Calculated properties

CrPb₃O₆ (Cmc2₁, #36)
functional: DFT-r2SCAN
bulk modulus: 46 GPa